TASK gives a near-interface C dangling bond backed by three Si, SiO2 on the polar faces of 4H-SiC, model 2 (1.0 Å into the 4H-SiC from interface 2, the C face, (000-1), of 4H-SiC against SiO2) (remark: one site in one model; one charge is only metastable; the same calculation in HSE06 failed its lab check) a (+1/0) charge transition level above the VBM of 4H-SiC of -0.38 eV.